Q: What does r2SCAN meta-GGA give for a hydrogen interstitial (Hᵢ) in cubic IrMgSb in F4̄3m?
A: The binding energy of an extra hydrogen atom to the host lattice is -0.20 eV, the lattice volume expansion due to a single hydrogen interstitial is 3.8 Å³ and the change in total cell magnetisation on addition of one hydrogen atom is 0.00 Bohr magnetons.

Q: What does r2SCAN meta-GGA give for interstitial H in LaAu3In4 in P4/mmm?
A: The binding energy of an extra hydrogen atom to the host lattice is -0.21 eV, the lattice volume expansion due to a single hydrogen interstitial is 4.0 Å³ and the change in total cell magnetisation on addition of one hydrogen atom is 0.00 Bohr magnetons.